Task: estimate the r2SCAN with spin-orbit coupling result for Li₂CdSnTe₄ in I4̄, tetragonal.
Answer: ΔSO (r2SCAN+SOC) 0.821 eV, spin splitting at the top of the valence band with the r2SCAN meta-GGA 1 meV, valence-band-edge Rashba constant calculated with r²SCAN 0.10 eV Å, fraction of the valence-band-edge spin texture along a single axis (r2SCAN) 50 % and overall proportion of VBM spin polarization along one axis from r2SCAN 50 %

Q: What does r2SCAN with spin-orbit coupling give for ZnTe in F4̄3m, cubic?
A: The ΔSO (r2SCAN+SOC) is 0.869 eV, the spin splitting at the top of the valence band with the r2SCAN meta-GGA is 0.000 meV, the r2SCAN spin splitting at the conduction band minimum is 0.000 meV, the Rashba parameter at the conduction band minimum (r2SCAN) is 0.00 eV Å and the valence-band-edge valley splitting calculated with r²SCAN is 0.000 meV.

Q: What does r2SCAN with spin-orbit coupling give for CuZnTeI in R3m, rhombohedral?
A: The ΔSO (r2SCAN+SOC) is 0.467 eV, the spin splitting at the top of the valence band with the r2SCAN meta-GGA is 1 meV, the valence-band-edge Rashba constant calculated with r²SCAN is 0.07 eV Å, the fraction of the valence-band-edge spin texture along a single axis (r2SCAN) is 50 % and the r2SCAN spin splitting at the conduction band minimum is 0.000 meV.

Task: estimate the r2SCAN with spin-orbit coupling result for SrGaGeH in P3m1, trigonal.
Answer: ΔSO (r2SCAN+SOC) 0.177 eV, spin splitting at the top of the valence band with the r2SCAN meta-GGA 0.000 meV, valence-band-edge Rashba constant calculated with r²SCAN 0.00 eV Å, r2SCAN spin splitting at the conduction band minimum 0.000 meV and Rashba parameter at the conduction band minimum (r2SCAN) 0.10 eV Å

Task: estimate the r2SCAN with spin-orbit coupling result for antiperovskite Mg3AsN in Pm-3m.
Answer: ΔSO (r2SCAN+SOC) 0.202 eV, spin splitting at the top of the valence band with the r2SCAN meta-GGA 0.000 meV, valence-band-edge Rashba constant calculated with r²SCAN 0.00 eV Å, r2SCAN spin splitting at the conduction band minimum 0.000 meV and Rashba parameter at the conduction band minimum (r2SCAN) 0.00 eV Å

Q: What does r2SCAN with spin-orbit coupling give for ordered Mg₀.₅Zn₀.₅Se in I4̄2d, tetragonal?
A: The ΔSO (r2SCAN+SOC) is 0.371 eV, the spin splitting at the top of the valence band with the r2SCAN meta-GGA is 0.000 meV, the valence-band-edge Rashba constant calculated with r²SCAN is 0.01 eV Å, the r2SCAN spin splitting at the conduction band minimum is 0.000 meV and the Rashba parameter at the conduction band minimum (r2SCAN) is 0.00 eV Å.

Task: estimate the r2SCAN with spin-orbit coupling result for TlIn₃AsP₃ in Pmm2, orthorhombic.
Answer: ΔSO (r2SCAN+SOC) 0.210 eV, spin splitting at the top of the valence band with the r2SCAN meta-GGA 0.000 meV, valence-band-edge Rashba constant calculated with r²SCAN 0.10 eV Å, fraction of the valence-band-edge spin texture along a single axis (r2SCAN) 59 % and overall proportion of VBM spin polarization along one axis from r2SCAN 53 %

Task: estimate the r2SCAN with spin-orbit coupling result for Cd₂PI in P4̄2c, tetragonal.
Answer: ΔSO (r2SCAN+SOC) 0.265 eV, spin splitting at the top of the valence band with the r2SCAN meta-GGA 0.000 meV, valence-band-edge Rashba constant calculated with r²SCAN 0.05 eV Å, r2SCAN spin splitting at the conduction band minimum 0.000 meV and Rashba parameter at the conduction band minimum (r2SCAN) 0.02 eV Å

Task: estimate the r2SCAN with spin-orbit coupling result for Hf2Ru3Sb2 in R3m.
Answer: ΔSO (r2SCAN+SOC) 0.062 eV, spin splitting at the top of the valence band with the r2SCAN meta-GGA 8 meV, r2SCAN spin splitting at the conduction band minimum 15 meV and valence-band-edge valley splitting calculated with r²SCAN 0.000 meV